Computed values

According to TPSS, a neutral Al-on-In antisite in AlGaIn2N4 in P-42m, no. 111 (32-atom supercell) has a calculated largest energy gap near the Fermi level of 0.833 eV and a calculated gap between the highest occupied and lowest unoccupied levels of 0.833 eV. According to r2SCAN, the Ga2TiZr2 (101) surface in P4/mbm, no. 127 (9.9-Å-thick slab) (remark: doubtful) has an E_surf of 2.09 J/m^2. At the r2SCAN level, a neutral missing Sn atom (next to 3 Sb and 3 Se) in Sb2Se3Sn6Te in P-1, no. 2 (36-atom cell, chemical potentials of the pure elements) (remark: doubtful: the cells may differ in a second way, such as a distortion that only some of them made, so their differences needn't come from the stated change) shows a formation energy E_f of 0.50 eV. At the LDA level, a (11-20)-oriented film of BaCu2Rh (thickness: approx. 8 Å, indexing: ordered cell) shows a work function of 3.12 eV.